Computed values

With PET-OMat-S (machine-learned potential), we obtain for Sb at the Pt position (SbPt) (site 4 of 4) in trigonal ordered PtS0.75Se1.25 (P3m1, No. 156) (1 in 12) (remark: doubtful: it includes the strain energy of another functional's geometry) a ΔE_sub of 0.93 eV.
With LAK, we obtain for N at the S position (NS) (site 1 of 2) in tetragonal ordered PbS0.75Se0.25 (P4/mmm, No. 123) (1 in 12) (remark: doubtful: it includes the strain energy of another functional's geometry) a ΔE_sub of 3.97 eV.
With PBEsol, we obtain for Zn at the Al position (ZnAl) in orthorhombic ordered Ga0.75Al0.25As (I222, No. 23) (under +0.5% of biaxial strain in the (100) plane, 1 in 4) a ΔE_sub of 0.94 eV.
With PBE, we obtain for N at the O position (NO) (site 3 of 4) in orthorhombic LaTaO4 (1 in 16) a ΔE_sub of 5.58 eV.
With PBE+D3(BJ), we obtain for Sb at the S position (SbS) in 2H-WS2 (P6_3/mmc, No. 194) (under +2.4% of biaxial strain in the (0001) plane, 1 in 16) a ΔE_sub of 2.68 eV.
Calculations on Zn at the Pt position (ZnPt) (next to 4 Bi, 3 Lu and 1 Sc) in rhombohedral LuScPt2Bi2 (R3m, No. 160) (1 in 8) with PBE yield a ΔE_sub of 2.97 eV.
With PBEsol, we obtain for In at the Ga position (InGa) in rhombohedral ordered Ga0.2Al0.8N (R3m, No. 160) (1 in 4) a ΔE_sub of 1.90 eV.
Calculations on Li at the Cu position (LiCu) in tetragonal SnCuO2 (P4mm, No. 99) (1 in 8) with r2SCAN (remark: doubtful: it includes the strain energy of another functional's geometry) yield a ΔE_sub of -2.00 eV.
Calculations on Se substituting for Br in Cd2Cl3Br (P3m1) (1 in 4) with LDA (remark: doubtful: it includes the strain energy of another functional's geometry) yield a ΔE_sub of 2.47 eV.
Calculations on Sb at the Te position (SbTe) in trigonal IrTe2 (1 in 18) with rev-vdW-DF2 (remark: doubtful: it includes the strain energy of another functional's geometry) yield a ΔE_sub of 0.44 eV.
With SevenNet-0 (machine-learned potential), we obtain for B at the C position (BC) (site 2 of 2) in rhombohedral Si3C2 (R-3m, No. 166) (1 in 16) a ΔE_sub of 0.77 eV.
Calculations on Cu at the Pd position (CuPd) in cubic LiPd2Sn (Fm-3m, No. 225) (1 in 16) with PET-OMat-S (machine-learned potential) yield a ΔE_sub of 1.02 eV.